Computed values

## cubic SrPrIr₄ (space group F4̄3m, #216)
anisotropic Eliashberg theory in r2SCAN results
r2SCAN superconducting critical temperature from the anisotropic Eliashberg equations: 15.0 K

## hexagonal RbAlP (space group P6₃/mmc, #194)
r2SCAN results
formation energy: -0.42 eV/atom